Calculated properties

compound & space group & theory & result \\
\hline
CsRbNbI6 & C2 & HSE06 & calculated band gap E_g 1.3 eV \\
C5H4BrNO3 & Pna21 & r²SCAN+rVV10 & energy above the ground-state hull 546 meV per atom; crystal binding energy relative to isolated atoms 4.64 eV atom⁻¹; mass per unit volume 2.21 g/cm^3 \\
U2Cu2As3O & P4/nmm & r2SCAN & volume 17 A^3/atom \\
Nd2MgNi2 & P4/mbm & r2SCAN & G 25.3 GPa; Young's modulus 67.1 GPa; Poisson's ratio 0.33; mass per unit volume 6.59 g/cm^3; hydrostatic bulk modulus 64.6 GPa; universal anisotropy 0.80 \\